HSE06 predicts that Cr on Al's site in wurtzite AlN [P63mc] (charge -1, spin 2, about C3v symmetry, nucleus: Cr with 4 N at 2.03 to 2.07 Å, part of the defect and with the most spin) has a Voronoi atomic spin population ρ of 3.579 electrons, a PAW-sphere s spin population of the atom of 0.029 electrons, an atomic p spin population ρp (PAW sphere) of 0.062 electrons and a Nd↑ − Nd↓ in the atom's PAW sphere of 3.370 electrons.
PBEsol ΔSCF on r2SCAN+rVV10 geometries gives a surface Hf atom (bonded to 5 O and F, and to F of the adsorbate; 3.2 Å below the adsorbate-free surface's top heavy atom; one of 2 alike) beside reacted XeF2 (split into Xe (with no bond to the surface) and 2 × F (on Hf)) on HfO2 (amorphous, 6.7 surface F per nm²) (coverage 0.84 per nm²) (remark: its lab check passed, but had no case like this; one small patch, and a learned potential made the glass; the surface is metastable, as it has a lower form; other products may be lower; less sure for a transition metal in a compound) a binding energy offset of the hafnium 4f7/2 photoemission peak from the substrate's own peak of 0.39 eV.
PBEsol predicts that diffusion of the Mo vacancy along the coincidence interface of tetragonal MoSi2(110) with Ti(0001) (matched at 4:9 surface cells, rotated by 0.1°, Ti strained by 2.8% and 2.5%) (remark: the same calculation in r2SCAN missed its lab check; an idealized interface; metastable, as the host can rebuild around the defect) has a ΔE_seg (reference: same defect in bulk MoSi2, negative = segregation favored) of -2.32 eV.
transition-state theory on RPBE//r2SCAN+rVV10 predicts that the etch step Cl2(g) → Cl (on a further Si) + Cl (on the site's own Si and its neighbour Si), with the surface's Si-Si and Si-Si parted (the first reaction of Cl2 near the Si-Si back bond of (*Si)(*SiH)2SiCl) on H-Si(110) surface with each top Si atom singly terminated (1.25 nm² cell) (remark: r2SCAN+rVV10 missed its lab check on barriers; a lower path may exist; another bond may react more easily) has a log10 of the rate of passage through the TS in s⁻¹ per free site from the gas-phase reactant at 1 Torr and 25 °C of -13.6, a log10 of the rate of passage through the TS in s⁻¹ per free site from the gas-phase reactant at 1 Torr and 250 °C of -6.6 and a log10 of the rate of passage through the TS in s⁻¹ per free site from the gas-phase reactant at 1 Torr and 600 °C of -2.7.
harmonic transition-state theory on rev-vdW-DF2 gives the reaction Ru(acac)2(CO)2* → Ru(acac)2(CO)* + CO* on Ru(0001) precovered with 5.0 CH3 per nm² (1.59 nm² cell, acac: acetylacetonate) (remark: this method missed its lab check on clean surfaces' barriers; any barrier to entering the layer is left out; may be too fast, as any rise to the separated fragments isn't counted) a log10(sr) at 300 °C, with sr the reactive sticking coefficient without blocking by the layer of 0.0.
r²SCAN predicts that an O atom (bonded to 1 In and 2 Zn; 3.32 Å from the defect) at an O vacancy (charge 0; the missing O was bonded to 1 In and 3 Zn; nearest metals In at 1.5 Å, Zn at 1.9 Å, Zn at 2.2 Å, Zn at 2.9 Å and Zn at 3.3 Å) in a-InZnO (In:Zn = 1:1) (remark: not checked against measurements; a learned potential made the glass; with the core hole its sign may differ) has an initial-state O 1s core-level shift (CLS) from the mean O binding energy in the defect-free film of -0.47 eV and an O 1s BE shift (initial state only, same atom, defective minus pristine) of -0.11 eV.
r2SCAN ΔSCF on r2SCAN+rVV10 geometries predicts that a surface As atom (bonded to 3 In, and to In of the adsorbate; 0.3 Å below the adsorbate-free surface's top heavy atom) beside the adsorbed product of the step InMe3 → InMe2* + Me* on bare InAs(110) (coverage 0.64 per nm²) (remark: its lab check passed, but had no case like this; the product may have lower forms) has a binding energy offset of the arsenic 3d5/2 photoemission peak from the substrate's own peak of 0.14 eV, an initial-state part of BE(As 3d5/2) − BE(substrate As 3d5/2) of -0.01 eV and a screening component of the substrate-referenced arsenic 3d5/2 binding-energy shift of 0.15 eV.
r²SCAN gives In on Ge's site next to In on Ge's site in diamond-cubic Ge [Fd-3m] (at the measured lattice, charge 0) (remark: such values missed their lab check; one k-point can split like atoms by about 0.3 eV) a mean Ge 2p BE shift vs. defect-free bulk in the initial-state approximation (2 atoms 3.2 Å from the defect centre, lower-valued of 2 groups at this distance) of -0.36 eV, an initial-state Ge 2p core-level binding energy shift relative to the pristine crystal, averaged over 4 atoms at 3.2 Å from the defect center (higher value of 2 inequivalent site types at that distance) of -0.29 eV, a ΔEB(Ge 2p) relative to the perfect crystal (initial state, mean of 2 atoms 4.3 Å from the defect centre) of -0.08 eV, a ΔEB(Ge 2p) relative to the perfect crystal (initial state, mean of 4 atoms 5.0 Å from the defect centre) of 0.07 eV and a ΔEB(Ge 2p) relative to the perfect crystal (initial state, mean of 2 atoms 5.1 Å from the defect centre) of 0.00 eV.
r2SCAN+rVV10 predicts that an M-phase (P21/c) HfO2 (-111) film with 6 layers of metal ions and vacuum on both sides (bare, doped with 2 Gd for Hf and 1 O vacancy per 44 Å² cell, dopants in the second cation layer) (remark: not checked against measurements; includes a move of the O vacancy to the surface; the k-mesh can miss a band edge; 4f levels left out) has an electron affinity (E_vac − EC), near-dopant face of 2.21 eV and a calculated VBM–CBM gap (counting any surface states) of 4.30 eV.
rev-vdW-DF2 predicts that the band of the umbrella of CH3 bonded to C (mixed with the wag of CH2 bonded to C and N; one mode per cell) at the reacting site after the step N-Hf(NH2)(NEtMe)2* + NH3 → N-Hf(NH2)2(NEtMe)* + HNEtMe (earlier: Hf(NEtMe)4 binds at N-H and loses NEtMe as HNEtMe, then NH3 replaces the grafted group's NEtMe with NH2, releasing HNEtMe) on β-Si3N4(0001) (NH2: 6.0 nm⁻², NH: 6.0 nm⁻²) (1.5 nm² cell) (remark: such values missed their lab check in r2SCAN+rVV10; the product may have lower forms) has a harmonic vibrational frequency of 1332 cm⁻¹.
HISS + one-dimensional multiphonon theory with HSE06 coupling gives the complex formed by antisite C on the Si sublattice and a Si vacancy (C_Si–V_Si) in 4H-silicon carbide [#186] (on the hexagonal site of Si and the quasi-cubic site of Si, net spin 2 μB at charge -2 and 1 μB at charge -3) (remark: the spin is unsure; such values missed their lab check badly, and real capture can be far faster) an electron capture cross section by direct multiphonon emission at room temperature for the defect in charge state -2 of 1.9e-20 cm².
PBEsol on HSE06 geometries gives the complex formed by a Ca substitutional on Ga and a N vacancy (Ca_Ga–V_N) in gallium nitride (charge +1, spin 1/2, about Cs symmetry, nucleus: Ga with 3 N at 1.88 to 1.90 Å, with the most spin, mean of 2 alike) a ⁶⁹Ga quadrupole coupling constant of 74.2 MHz and a Voronoi atomic spin population ρ of 0.167 electrons.
HSE06 on r2SCAN geometries gives an extra Mo atom in amorphous As2Se3 (charge +5, Fermi level at mid-gap, mean over cells' lowest sites) (remark: not checked against measurements; a learned potential made the glass; the guest binds to a flaw of the glass in some cells) a formation energy with μ_Mo set to the energy of an isolated Mo atom of -1.50 eV.
ωB97M-V/SMD//B3LYP-D4 with 12 explicit outer waters and a learned potential's vibrations gives the aqueous conversion of [Au(C2H3O2)2(H2O)2]⁺ (square planar, singlet, ligand bound by 2 carboxyl O) to [Au(C2H3O2)(C2H4O2)(OH)(H2O)]⁺ (square planar, singlet, ligand bound by 2 carboxyl O, protonated at carboxyl O) (balanced by liquid water; ligand, in any protonation state: acetate) (remark: not checked against measurements; unsure by about 10 kJ/mol) a Gibbs energy change under standard-state conditions at 25 °C of 19.0 kJ/mol.
r²SCAN gives a Cd substitutional on B (Cd_B) in boron nitride [#216] (remark: this charge state isn't settled) a cadmium Bader net charge at a total defect charge of +2 of 1.23 e, a cadmium Bader net charge at a total defect charge of +1 of 1.19 e and a cadmium Bader net charge at a total defect charge of -1 of 1.07 e.
HISS predicts that interstitial Zr (Zr_i) in monoclinic zirconium dioxide [#14] (net spin 0 μB at charge +4 and 1 μB at charge +3) (remark: an unsure charge correction; the host also self-traps holes; such values missed their lab check) has a PL band width W(0 K) for hole capture by the +3 state of 0.54 eV.